{"compound": "gaseous CoH(iPr-amd)⁺", "system": "quintet, cation of: (N,N'-diisopropylacetamidinato)hydridocobalt", "method": "ωB97X-D3(BJ)", "remark": "a ground state's spin is unsure", "net atomic charge of cobalt in the Hirshfeld scheme [e]": 0.44, "Hirshfeld atomic charge of the terminal H on the Co centre [e]": -0.12, "Hirshfeld charge summed over the N,N'-diisopropylacetamidinato ligand [e]": 0.69, "spin population (Hirshfeld) of the cobalt atom": 2.83, "unpaired spin population on the terminal H of the central Co from Hirshfeld analysis": 0.09, "Hirshfeld spin population on the N,N'-diisopropylacetamidinato ligand": 1.09}